{"formula": "SnIn2Pd3Cu3Sb", "sg": "Pm, no. 6", "xc": "OFR2", "remark": "doubtful: it includes the strain energy of another functional's geometry", "mixing enthalpy with respect to Pmm2 Cu6In2SnSb and Pmm2 Pd6In2SnSb [meV per atom]": -52.27}